Q: What does GFN1-xTB (tight binding) give for Pb5Se3Te2 in C2/m (biaxial ε∥ = -2.4%, (0001) plane)?
A: The E(ε) − E(0) is 8.413 meV atom⁻¹ and the average in-plane stress (σxx + σyy)/2 (tensile > 0) is -1.977 GPa.

Q: What does SevenNet-0 (machine-learned potential) give for the yttrium iridium gallium antimonide Y3Ir2Ga2Sb2 in C2/m (+0.5% axial strain in the [001] direction)?
A: The E(ε) − E(0) is 0.099 meV atom⁻¹ and the longitudinal stress in uniaxial tension (+) or compression (−) is 0.309 GPa.

Task: estimate the PET-OMAD-S (machine-learned potential) result for the indium aluminum oxide InAlO3 in R3c (-0.75% axial strain in the [1-100] direction).
Answer: E(ε) − E(0) 0.501 meV atom⁻¹ and longitudinal stress in uniaxial tension (+) or compression (−) -2.118 GPa

Q: What does EAM (force field) give for W7Mo intermetallic in C2/m (biaxial ε∥ = +1.5%, (001) plane)?
A: The E(ε) − E(0) is 11.95 meV atom⁻¹ and the average in-plane stress (σxx + σyy)/2 (tensile > 0) is 7.894 GPa.

Task: estimate the PET-OMat-S (machine-learned potential) result for Nb2Ta2CN3 in P3m1 (biaxial ε∥ = +0.5%, (0001) plane).
Answer: E(ε) − E(0) 1.022 meV atom⁻¹ and average in-plane stress (σxx + σyy)/2 (tensile > 0) 3.039 GPa

Q: What does PET-OMat-S (machine-learned potential) give for Au2P3 in C2/m (+3% uniaxial strain along [001])?
A: The E(ε) − E(0) is 3.370 meV atom⁻¹ and the longitudinal stress in uniaxial tension (+) or compression (−) is 1.801 GPa.

Q: What does EAM (force field) give for PtPdAu6 intermetallic in P4/mmm (biaxial ε∥ = -2.4%, (001) plane)?
A: The E(ε) − E(0) is 6.599 meV atom⁻¹ and the average in-plane stress (σxx + σyy)/2 (tensile > 0) is -2.852 GPa.

Q: What does PET-MAD-S 1.6 (machine-learned potential) give for NaNbN2 in R-3m (+1% biaxial strain in the (0001) plane)?
A: The E(ε) − E(0) is 3.261 meV atom⁻¹ and the average in-plane stress (σxx + σyy)/2 (tensile > 0) is 4.442 GPa.

Task: estimate the PET-OMAD-S (machine-learned potential) result for LaAgW2O8 in C2/m (-3% biaxial strain in the (001) plane, other dimensions held).
Answer: E(ε) − E(0) 14.38 meV atom⁻¹ and average in-plane stress (σxx + σyy)/2 (tensile > 0) -5.675 GPa

Task: estimate the GFN1-xTB (tight binding) result for the indium aluminum phosphide InAlP2 in P-4m2 (uniaxially strained by +1% along [001], zero transverse strain).
Answer: E(ε) − E(0) 0.666 meV atom⁻¹ and longitudinal stress in uniaxial tension (+) or compression (−) 0.894 GPa

Task: estimate the CHGNet 0.3.0 (machine-learned potential) result for the cobalt nickel oxide CoNiO2 in P2/m (biaxial ε∥ = -2%, (010) plane) (remark: doubtful).
Answer: E(ε) − E(0) 3.842 meV atom⁻¹ and average in-plane stress (σxx + σyy)/2 (tensile > 0) -3.280 GPa

Q: What does PET-OMAD-S (machine-learned potential) give for the gallium aluminum phosphide Ga5AlP6 in C222 (biaxial ε∥ = +1.2%, (001) plane)?
A: The E(ε) − E(0) is 2.045 meV atom⁻¹ and the average in-plane stress (σxx + σyy)/2 (tensile > 0) is 1.370 GPa.